{"compound": "ordered AgI0.5Cl0.5", "space_group": "P4/mmm", "method": "vdW-DF-cx", "remark": "doubtful: it includes the strain energy of another functional's geometry", "energy of mixing from AgCl and AgI in the Fm-3m structure [meV/atom]": 21.19}